Q: What does harmonic transition-state theory on RPBE//rev-vdW-DF2 give for the reaction SiH3CH3* → CH3* + SiH3* on Si-terminated MnP-type RhSi(011) (axes b < a < c) precovered with 8.8 Cl per nm² (periodic surface cell of 1.58 square nanometres) (remark: a pose with a barely broken bond is lower; an adsorbed state may be short-lived; the saddle has no imaginary mode on a rigid slab; the reactant is unbound in this method, so this means little)?
A: The 200 °C forward rate constant, log10(k/s⁻¹) is -11.7, the 300 °C forward rate constant, log10(k/s⁻¹) is -8.0 and the 400 °C forward rate constant, log10(k/s⁻¹) is -5.4.

Q: What does PBEsol ΔSCF on r2SCAN+rVV10 geometries give for an N atom (bonded to C and Ta) of intact adsorbed Ta(NtBu)(NEt2)3 on bare (0001) surface of α-Al2O3 (coverage = 0.73/nm2) (remark: not checked against measurements; partly dissociated, with a bond stretched by over 18%)?
A: The core-level N 1s binding-energy shift (relative to N bonded to C and Ta in gaseous Ta(NtBu)(NEt2)3) is 0.67 eV.

Task: estimate the r2SCAN+rVV10 result for a shorted capacitor of polar (Pca21) Hf0.5Zr0.5O2 (001) between Si-ended CoSi2(001) electrodes (8 cation planes thick, ordered alloy, fluorite-type CoSi2 strained to fit the film, abrupt single-domain model, polarization counted from cubic fluorite, with 1/2 N added for each outermost cation at its top interface, polarized toward the top interface, at the interface that the polarization points toward) (remark: not checked against measurements; the electrode is strained by up to 5.1%; the film reconstructed here).
Answer: interfacial separation (outermost film cations to first electrode plane) 2.73 Å, buckling of the first electrode layer 0.23 Å, Bader charge per unit area of the electrode half nearer the interface 7.44 e/nm², average net charge on the film's outermost nitrogen atoms from Bader analysis -1.86 e, average net charge on the film's outermost oxygen atoms from Bader analysis -1.48 e and furthest extent of the film's nitrogen beyond its last cation layer towards the electrode 0.83 Å

Task: estimate the r2SCAN + one-dimensional multiphonon theory with HSE06 coupling result for the Ca–vacancy complex (Ca(Al)–Va(N)) in wurtzite aluminum nitride (μ_tot(q = 0) = 0 μB, μ_tot(q = -1) = 1 μB) (remark: the carrier changes its orbital on the way; from an extrapolated curve; such values missed their lab check badly, and real capture can be far faster).
Answer: direct non-radiative multiphonon capture cross-section for electrons at 300 K, defect initially in charge state 0 4.7e-16 cm²

Task: estimate the rev-vdW-DF2 result for the band of the bend of NH bonded to Ga and Si (the higher in wavenumber of 2 such; one mode per cell) at the reacting site after the step N-H* + SiMe3(NMe2) → N-SiMe3* + HNMe2 on GaN(10-10), with one NH2 on each top Ga and one H on each top N (1.0 nm² cell) (remark: not checked against measurements; the product may have lower forms).
Answer: IR intensity per cell with the field normal to the surface 25 km/mol

Task: estimate the optB88-vdW//rev-vdW-DF2 result for the reaction Rh(CH2CHCHCH2)(Cp)* → Rh(CH2CHCHCH2)* + (Cp)* on Rh(111) precovered with 12.7 H per nm² (periodic surface cell of 1.57 square nanometres) (remark: the same calculation in rev-vdW-DF2 missed its lab check on clean surfaces' barriers).
Answer: E_TS − E(gas-phase reactant) -1.95 eV and transition-state destabilization relative to the clean surface, both energies referenced to the gas (positive = less stable) 0.87 eV

Task: estimate the r2SCAN+rVV10 result for an orthorhombic (Pca2_1) Hf0.5Zr0.5O2(001) ferroelectric capacitor with Ti-terminated TiN(111) electrodes at zero bias (8 cation planes thick, ordered alloy, rock-salt TiN strained to fit the film, abrupt single-domain model, polarization counted from cubic fluorite, polarized from bottom to top, with one added O atom between cation planes 1 and 2 from the bottom, one per 79 Å², neutral cell) (remark: not checked against measurements; the film became distorted at an interface).
Answer: post-relaxation distance from the extra O to its nearest Zr 2.07 Å, distance from the added O to the nearest O (after relaxation) 2.26 Å and post-relaxation distance from the extra O to its nearest Hf 2.10 Å

Task: estimate the HSE result for amorphous gallium zinc oxide (Ga:Zn = 1:5 in atomic ratio) with interstitial oxygen (where at net charge 0 the defect is a peroxide dumbbell, its two O ends bound to Zn at 2.02/2.03/2.10 Å and 1.96/2.16 Å respectively) (remark: a learned potential made the glass; not checked against measurements, and a related check on crystals missed; one site in one model; a lower form exists; includes a lasting rearrangement of the glass).
Answer: (0/2−) transition level above the valence band 1.41 eV

Q: What does r²SCAN give for a Ga atom (bonded to 4 O at 1.81 to 1.86 Å) in amorphous In-Ga-Zn-O (In:Ga:Zn = 1:4:1) (non-defective cell, melt-quench realization 4) (remark: such values missed their lab check; a learned potential made the glass)?
A: The C_Q (e²qQ/h) of ⁷¹Ga is -15.0 MHz and the asymmetry η_Q of the quadrupole coupling tensor is 0.47.

Q: What does RPBE give for hafnium diboride [P6/mmm] (AlB2-type crystal, [1-100] shear loading on (0001), cell otherwise free to relax) (remark: past the first instability in r2SCAN)?
A: The shear stress (true) at 24.5% applied shear strain is 39.5 GPa, the shear stress (true) at 26.2% applied shear strain is 39.8 GPa, the shear stress (true) at 28% applied shear strain is 39.4 GPa and the shear stress (true) at 31.5% applied shear strain is 38.4 GPa.

Q: What does HSE06 on r2SCAN geometries give for Mo interstitial in a-Ta3N5 (ground-state site in each structural model, averaged over models) (remark: not checked against measurements; a learned potential made the glass)?
A: The (6+/5+) transition level above the valence band is 1.42 eV, the (5+/4+) transition level above the valence band is 1.56 eV, the (4+/3+) transition level above the valence band is 1.63 eV and the (3+/2+) triple donor level above the valence band is 1.80 eV.

Q: What does rev-vdW-DF2//r2SCAN+rVV10 give for the ligand transfer F* + HCl → Cl* + HF, which hands Cl to a top Sc atom (originally bonded to 5 F) on 5-coordinated surface site of ScF3 (100) (in-plane supercell area: 1.62 nm2) (remark: r2SCAN+rVV10 missed its lab check on barriers; a barrierless path may exist; a higher saddle may lie on the way; a lower path may exist; a more strongly bound state lies off this path; the saddle covers only a later part of the step; the saddle may be that of another motion)?
A: The effective activation energy E_a,eff (largest uphill climb from any state to a later one, desorption included) is 0.96 eV.